{"compound": "a free-standing (-111) film of 5 cation layers cut from monoclinic (P21/c) HfO2", "system": "with 2 H2O taken up on each face per 44 Å² cell", "method": "LDA on r2SCAN+rVV10 geometries", "remark": "not checked against measurements", "energy measured from the monoclinic (P21/c) bulk and a reservoir of free H2O at 0 K [meV per cation]": 32.0}
{"compound": "EtCp adsorbed on Al-terminated RuAl(100)", "method": "rev-vdW-DF2", "total net Bader charge summed over the adsorbate atoms [e]": -0.82, "work function shift on adsorption at 1 adsorbate per 1.07 nm² [eV]": 0.03, "upper end of the adsorbate's harmonic vibrational spectrum [cm^-1]": 3106}
{"compound": "flake-C13 adsorbed on Ir(211)", "system": "flake-C13: three fused rings of six bare carbon atoms, around one that they share", "method": "RPBE//rev-vdW-DF2", "remark": "the same calculation in rev-vdW-DF2 missed its lab check", "energy of formation from CH4(g) and H2(g) [eV]": 24.57}
{"compound": "gaseous Ge(dmap)2", "system": "dmap: 1-dimethylamino-2-propoxo", "method": "ωB97M-V//PBE0-D3(BJ)", "ground-state spin multiplicity": 1}
{"compound": "[MoO2(H3SiO4)2(H2O)2] in water", "system": "distorted octahedral, singlet, ligand bound by 2 O, protonated at O ×6; ligand, in any protonation state: silicate", "method": "B3LYP-D4/C-PCM with no outer waters", "highest harmonic vibrational frequency [cm^-1]": 3812}
{"compound": "structurally distorted (100)-oriented cubic TaN with a bare surface", "system": "surface Ta atom (bonded to H and 4 N, and to Si of the adsorbate; 0.6 Å below the adsorbate-free surface's top heavy atom) beside reacted SiH3(NiPr2) (split into C6H16NSi (on N and Ta) and H (on Ta)), coverage 0.65 per nm²", "method": "PBEsol ΔSCF on r2SCAN+rVV10 geometries", "remark": "its lab check passed, but had no case like this; the thin slab distorts; the surface is metastable, as it has a lower form; the slab is probably too thin, so it may be 0.4 eV off; other products may be lower", "ΔEB(Ta 4f7/2) relative to the substrate line [eV]": -0.84}
{"compound": "the gas-phase reaction GaH2F → GaH + HF", "method": "PBE0-D3(BJ)", "remark": "not checked against measurements", "single-step barrier height in enthalpy at 298 K [kJ/mol]": 221.0, "ΔS‡ (298 K, 1 bar), one step [J/(mol K)]": 8}
{"compound": "bare Mo(110) versus amorphous SiO2 with 4.1 OH per nm²", "system": "initial uptake of Mo(CO)6 after the inhibitor 2,2,6,6-tetramethyl-3,5-heptanedione (enol) (100 Pa; a full layer wherever it stays), precursor at 10 Pa", "method": "transition-state theory on optB88-vdW//r2SCAN+rVV10 (no better than guessing on published processes)", "remark": "r2SCAN+rVV10 missed its lab check on sticking probabilities; first steps on ideal surfaces, not a film's selectivity; one patch of a glass that a learned potential made; the slab has a lower form; this approach missed its lab check on selectivity; uptake on Mo(110) is rough; uptake on SiO2 is rough", "log10 uptake rate on Mo(110) minus log10 uptake rate on SiO2 at 150 °C": 6.4, "log10 uptake rate on Mo(110) minus log10 uptake rate on SiO2 at 250 °C": 13.6, "log10 uptake rate on Mo(110) minus log10 uptake rate on SiO2 at 350 °C": 11.2}
{"compound": "AlCl3 on clean monoclinic ZrO2(001)", "system": "coverage 0.93 per nm², intact", "method": "HSE06-D3//r2SCAN+rVV10", "remark": "not checked against measurements; counts from the monomer, though the vapour can be largely dimers; the surface is metastable, as it has a lower form; at best metastable, as a reacted form is lower in r2SCAN+rVV10", "adsorption energy E_ads (negative = exothermic) [eV]": -3.91}
{"compound": "Si(CH3)3(N(C(CH3)(NCH3))(CH3))/Cu(111)", "method": "optB88-vdW//rev-vdW-DF2", "remark": "the same calculation in rev-vdW-DF2 missed its lab check on binding energies", "Gibbs free energy change on adsorption (harmonic) at 200 °C and 10 Pa [eV]": 0.36, "Gibbs free energy change on adsorption (harmonic) at 300 °C and 10 Pa [eV]": 0.67, "Gibbs free energy change on adsorption (harmonic) at 400 °C and 10 Pa [eV]": 0.97}
{"compound": "beta-Si3N4", "space_group": "P63/m, #176", "system": "P_N, on the N site with 3 Si neighbours at a mean 1.74 Å, net spin 1 μB at charge -1 and 0 μB at charge -2, in a metastable form at charge -2", "method": "HISS", "remark": "one charge is never the lowest (negative U); this method missed its lab check", "(−1/−2) defect level above the top of the valence band [eV]": 5.86, "(−1/−2) defect level below the bottom of the conduction band [eV]": 0.76}
{"compound": "AuAl", "space_group": "P21/m", "system": "Au on Al's site paired with one Al vacancy, cell with β = 92°", "method": "DFT (PBEsol)", "remark": "the same calculation in r2SCAN missed its lab check on diffusion in compounds", "effective energy of formation of the defect at 300 °C, stoichiometric crystal [eV]": 1.80}
{"compound": "alpha-GeTe", "space_group": "R3m, #160", "system": "B_i", "method": "DD-RSH-CAM", "remark": "a lower state may be missing; spin-orbit coupling matters here, and is left out; a charge may not be stable; this method missed its lab check", "(−2/−3) defect level above the top of the valence band [eV]": 0.34, "(−2/−3) defect level below the bottom of the conduction band [eV]": 0.20}
{"compound": "single W atom on S-deficient freestanding monolayer 1H-WS2, one S atom removed from the top surface", "system": "where it lands from above, in a periodic sheet of 80 atoms", "method": "HSE06+rVV10 on r2SCAN+rVV10 geometries", "E_HOMO vs. vacuum level on the side with the atom [eV]": -5.33, "bottom empty electronic level, measured from the vacuum level on the side where the atom sits [eV]": -3.94}
{"compound": "sublimation 1/2 Ga2(NMe2)4(Me)2(s) → GaC5H15N2(g)", "system": "molecular crystal, space group P21/c, 4 formula units per primitive cell, an ordered model of a disordered crystal", "method": "rev-vdW-DF2", "remark": "this method missed its lab check on differences between like compounds; this functional's sublimation energies depend on the pseudopotentials", "vibrationless sublimation energy Δ_subE at 0 K [kJ/mol]": 133.1, "enthalpy change on sublimation at 298 K [kJ/mol]": 127.8}
{"compound": "reaction RuH2(PF3)4(g) + SiCl4(g) + H2(g) → RuSi(s) + 4 PF3(g) + 4 HCl(g)", "method": "RPBE//rev-vdW-DF2", "remark": "this method missed its lab check, putting depositions too far uphill", "ΔE_elec of reaction [eV]": 3.20, "thermodynamic driving force as ΔG of reaction at 200 °C, each gas at 1 bar [eV]": -0.76, "thermodynamic driving force as ΔG of reaction at 300 °C, each gas at 1 bar [eV]": -1.53, "thermodynamic driving force as ΔG of reaction at 400 °C, each gas at 1 bar [eV]": -2.28}
{"compound": "bare (0001) surface of α-Al2O3", "system": "Br atom (bonded to Al of the surface) of reacted SiBr4 (split into Br3Si (on Al and O) and Br (on Al)), coverage 0.73 per nm²", "method": "HSE06 ΔSCF on r2SCAN+rVV10 geometries", "remark": "not checked against measurements; other products may be lower", "Br 3d5/2 BE shift (reference: Br attached to Si in SiBr4 vapor) [eV]": -3.45}
{"compound": "gas-phase reaction SbH2(vinyl) → SbH2 + vinyl", "method": "CCSD(T)//PBE0-D3(BJ)", "remark": "not checked against measurements", "bond dissociation enthalpy (BDE) at 298 K [kJ/mol]": 269.9}
{"compound": "gaseous ZrClBr", "system": "name: bromochlorozirconium", "method": "r2SCAN-D4//ωB97X-D3(BJ)", "remark": "the singlet is spin-contaminated, so the true gap is probably about twice this", "singlet–triplet splitting ΔEST (singlet minus triplet, no ZPE) [eV]": 0.17}
{"compound": "ionization of [Ru(HO2)(H2O)5]²⁺ in water to H⁺ and the conjugate base [Ru(HO2)(OH)(H2O)4]⁺", "system": "ligand, in any protonation state: peroxide", "method": "r2SCAN-D4/SMD//B3LYP-D4 with 12 explicit outer waters", "remark": "the same calculation in ωB97M-V/SMD missed its lab check; the method's mean absolute error on like measurements is 2.6 log units", "pKa (25 °C)": 2.4}
{"compound": "bare Ru(0001)", "system": "reaction HfCl4 → HfCl3* + Cl* at a full inhibitor layer of pyridine (bound by pyridine → pyridine*; 2.5 per nm²), 1.57 nm² cell", "method": "r2SCAN+rVV10", "remark": "not checked against measurements; the inhibitors move aside, over an unknown barrier", "ΔE‡ relative to the separated reactants [eV]": -1.14, "activation energy Ea referenced to the adsorbed state [eV]": 0.28, "inhibitor-induced shift in transition-state energy (inhibited minus uninhibited surface, each at its best site) [eV]": 1.68, "energy of the adsorbed products relative to the separated reactants [eV]": -2.08}
{"compound": "bixbyite In2O3", "space_group": "Ia-3", "system": "C on O's site, charge -1, 1 unpaired electron, no free-carrier scattering", "method": "HSE06 (partly with r2SCAN force constants) + T-matrix and Boltzmann transport", "remark": "the same calculation in r2SCAN missed its lab check on dopants that give free carriers; the defect's scattering is probably a little low; leaves out scattering by the defect's spin or reorientation; the change in the bonds probably reaches beyond the atoms calculated", "defect density threshold for 10% suppression of κph at T = 300 K [per cm³]": 1.1e+20}
{"compound": "F_i in a-In-Ga-Zn-O (In:Ga:Zn = 2:2:1)", "system": "at a site where it rests at charge -1 as a fluoride ion, with F bonded to Ga at 1.96 Å, Ga at 2.15 Å, Fermi level at the conduction band minimum, against ½F2", "method": "HSE06 hybrid DFT", "remark": "a learned potential made the glass; not checked against measurements; one site in one model", "charged-state formation energy (q = -1) [eV]": -2.76}
{"compound": "gaseous TiCl(NMe2)", "system": "name: chloro(dimethylamido)titanium", "method": "B2GP-PLYP-D3(BJ)//ωB97X-D3(BJ)", "remark": "not checked against measurements; a ground state's spin is unsure; spin-contaminated", "adiabatic EA [eV]": 0.54, "VDE (anion) [eV]": 0.59}